Computed values

Compound; Space group; Method; Remark; Result
Al2Co3RhNi2; Fmmm, #69; GGA-PBEsol; -; "ρ 8.142 g/cm^3; mean NN distance 2.501 Å; a 6.904 Å; unit cell dimension b 7.241 Å; unit-cell edge length c 7.361 Å; mean interatomic distance between cobalt and its 12 nearest neighbouring atoms 2.535 Å"
MgHfPt4Zn2; P4/mmm, #123; r2SCAN meta-GGA; -; "ρ 14.86 g/cm^3; mean NN distance 2.725 Å; a 4.636 Å; unit-cell edge length c 5.793 Å; mean distance between the platinum site and the 8 closest atoms 2.733 Å"
Na3Li3TePo2; Imm2, #44; r2SCAN meta-GGA; -; "ρ 3.979 g/cm^3; mean NN distance 3.033 Å; a 5.002 Å; unit cell dimension b 14.99 Å; unit-cell edge length c 7.071 Å; mean interatomic distance between sodium and its 4 nearest neighbouring atoms 3.062 Å"
CdGa2SiO6; R3, #146; HSE06 hybrid DFT; -; "ρ 6.296 g/cm^3; mean NN distance 1.862 Å; a 5.020 Å; unit-cell edge length c 13.63 Å; mean interatomic distance between gallium and its 6 nearest neighbouring atoms 2.014 Å"
Al3InN4; P-43m, #215; r2SCAN meta-GGA; -; "ρ 4.518 g/cm^3; mean NN distance 1.938 Å; a 4.523 Å; mean interatomic distance between aluminum and its 4 nearest neighbouring atoms 1.913 Å; mean interatomic distance between indium and its 4 nearest neighbouring atoms 2.110 Å"
Al2In3N5; Imm2; r2SCAN meta-GGA; -; "ρ 5.846 g/cm^3; mean NN distance 1.974 Å; a 3.330 Å; unit cell dimension b 16.75 Å; unit-cell edge length c 4.770 Å; mean distance between the indium site and the 4 closest atoms 2.155 Å"
Hg3As2I2; P-1, #2; r2SCAN+D3(BJ); -; "ρ 7.633 g/cm^3; mean NN distance 2.671 Å; a 3.993 Å; unit cell dimension b 6.747 Å; unit-cell edge length c 8.639 Å; mean distance between the arsenic site and the 5 closest atoms 2.794 Å"
Ca3ZnO4; Cmmm, #65; r2SCAN meta-GGA; -; "ρ 4.043 g/cm^3; mean NN distance 2.313 Å; a 6.578 Å; unit cell dimension b 9.407 Å; unit-cell edge length c 3.314 Å; mean distance between the calcium site and the 6 closest atoms 2.358 Å"
Ta6SeS; Pm-3, #200; r2SCAN meta-GGA; -; "ρ 14.80 g/cm^3; mean NN distance 2.631 Å; a 5.120 Å; mean interatomic distance between selenium and its 12 nearest neighbouring atoms 2.864 Å; mean interatomic distance between sulfur and its 12 nearest neighbouring atoms 2.861 Å"
Mg4STeSe2; Amm2; HSE06 hybrid DFT; -; "ρ 3.176 g/cm^3; mean NN distance 2.545 Å; a 4.245 Å; unit cell dimension b 8.513 Å; unit-cell edge length c 12.00 Å; mean interatomic distance between tellurium and its 4 nearest neighbouring atoms 2.722 Å"
Cs2POF5; I4mm, #107; r2SCAN meta-GGA; doubtful: two programs disagree under PBEsol; "ρ 3.842 g/cm^3; a 6.126 Å; unit-cell edge length c 9.393 Å"
ScMnPb; P63/mmc; GGA-PBEsol; -; "ρ 8.885 g/cm^3; mean NN distance 2.811 Å; a 4.668 Å; unit-cell edge length c 6.084 Å; mean interatomic distance between scandium and its 11 nearest neighbouring atoms 3.085 Å; mean interatomic distance between manganese and its 11 nearest neighbouring atoms 2.976 Å"
Sc3In2N5; Immm, #71; GGA-PBEsol; -; "ρ 6.169 g/cm^3; mean NN distance 2.242 Å; a 3.224 Å; unit cell dimension b 4.544 Å; unit-cell edge length c 15.97 Å; mean distance between the indium site and the 6 closest atoms 2.301 Å"
Pb2ZnSe2Te; P-3m1, #164; r2SCAN meta-GGA; -; "ρ 7.780 g/cm^3; mean NN distance 2.952 Å; a 4.223 Å; unit-cell edge length c 10.58 Å; mean distance between the zinc site and the 6 closest atoms 2.790 Å"
TaGeP; P4/nmm; r2SCAN meta-GGA; -; "ρ 9.904 g/cm^3; mean NN distance 2.564 Å; a 3.504 Å; unit-cell edge length c 7.771 Å; mean distance between the germanium site and the 8 closest atoms 2.610 Å"
Ca2Ga2Se5; P-3m1, #164; HSE06+D3; -; "ρ 4.329 g/cm^3; mean NN distance 2.541 Å; a 4.023 Å; unit-cell edge length c 16.82 Å; mean distance between the gallium site and the 4 closest atoms 2.476 Å"
BeZnGe2P2As2; P1, #1; HSE06 hybrid DFT; -; "ρ 4.498 g/cm^3; mean NN distance 2.269 Å; a 5.427 Å; unit cell dimension b 5.428 Å; unit-cell edge length c 6.619 Å; mean interatomic distance between beryllium and its 4 nearest neighbouring atoms 2.233 Å"
Sn2Ge3; R3m; r2SCAN meta-GGA; -; "ρ 5.471 g/cm^3; mean NN distance 2.558 Å; a 4.276 Å; unit-cell edge length c 52.37 Å; mean interatomic distance between germanium and its 4 nearest neighbouring atoms 2.591 Å"
Sr4In6O12Te; I-43m, #217; HSE06 hybrid DFT; -; "ρ 4.213 g/cm^3; mean NN distance 2.158 Å; a 10.23 Å; mean distance between the indium site and the 4 closest atoms 2.044 Å"
Ta3Ir2NiZnAl2; Amm2, #38; r2SCAN meta-GGA; -; "ρ 13.57 g/cm^3; mean NN distance 2.594 Å; a 2.922 Å; unit cell dimension b 12.64 Å; unit-cell edge length c 7.324 Å; mean distance between the tantalum site and the 13 closest atoms 2.834 Å"
CuAuAgIn; I-4m2, #119; r2SCAN meta-GGA; -; "ρ 11.88 g/cm^3; mean NN distance 2.877 Å; a 4.078 Å; unit-cell edge length c 8.122 Å; mean distance between the copper site and the 12 closest atoms 2.879 Å"
Pb2GaNbO6; I4/m; HSE06 hybrid DFT; -; "ρ 8.980 g/cm^3; mean NN distance 2.121 Å; a 5.594 Å; unit-cell edge length c 7.955 Å; mean distance between the lead site and the 12 closest atoms 2.804 Å"
Pd3TeS2Se3; P3m1, #156; r2SCAN+D3(BJ); -; "ρ 7.084 g/cm^3; mean NN distance 2.510 Å; a 3.740 Å; unit-cell edge length c 14.47 Å; mean distance between the palladium site and the 6 closest atoms 2.515 Å"
Ta4NbW; Amm2, #38; r2SCAN meta-GGA; -; "ρ 15.72 g/cm^3; mean NN distance 2.809 Å; a 3.264 Å; unit cell dimension b 4.637 Å; unit-cell edge length c 13.97 Å; mean interatomic distance between niobium and its 8 nearest neighbouring atoms 2.850 Å"
ZnCd5S4Te2; P1, #1; HSE06 hybrid DFT; -; "ρ 5.113 g/cm^3; mean NN distance 2.525 Å; a 7.354 Å; unit cell dimension b 7.355 Å; unit-cell edge length c 7.389 Å; mean interatomic distance between zinc and its 4 nearest neighbouring atoms 2.466 Å"
CuZnIn; F-43m; r2SCAN meta-GGA; -; "ρ 7.506 g/cm^3; mean NN distance 2.597 Å; a 5.997 Å; mean distance between the copper site and the 8 closest atoms 2.597 Å"
K2SrCdNiS4; Cm, #8; GGA-PBEsol; -; "ρ 3.391 g/cm^3; mean NN distance 2.604 Å; a 15.79 Å; unit cell dimension b 4.055 Å; unit-cell edge length c 7.669 Å; lattice parameter β (conventional cell) 111.9 degrees"
CaZrPt2; P4/mmm, #123; r2SCAN meta-GGA; -; "ρ 10.66 g/cm^3; mean NN distance 2.898 Å; a 3.366 Å; unit-cell edge length c 7.170 Å; mean distance between the platinum site and the 13 closest atoms 3.104 Å"
Cs2BaMgI2Br4; I4/mmm, #139; r2SCAN meta-GGA; -; "ρ 3.928 g/cm^3; mean NN distance 3.050 Å; a 8.177 Å; unit-cell edge length c 12.66 Å; mean distance between the barium site and the 6 closest atoms 3.208 Å"
Zr3TiNb2N6; C2/m, #12; r2SCAN meta-GGA; -; "ρ 7.291 g/cm^3; mean NN distance 2.196 Å; a 10.02 Å; unit cell dimension b 4.469 Å; unit-cell edge length c 6.332 Å; lattice parameter β (conventional cell) 108.2 degrees"
W5Ru; Cmmm, #65; r2SCAN meta-GGA; -; "ρ 18.09 g/cm^3; mean NN distance 2.710 Å; a 4.459 Å; unit cell dimension b 9.432 Å; unit-cell edge length c 4.453 Å; mean distance between the ruthenium site and the 14 closest atoms 2.912 Å"
TaV3Nb2Ru2; Fmmm, #69; r2SCAN meta-GGA; -; "ρ 10.01 g/cm^3; mean NN distance 2.671 Å; a 6.198 Å; unit cell dimension b 8.703 Å; unit-cell edge length c 8.880 Å; mean interatomic distance between tantalum and its 8 nearest neighbouring atoms 2.689 Å"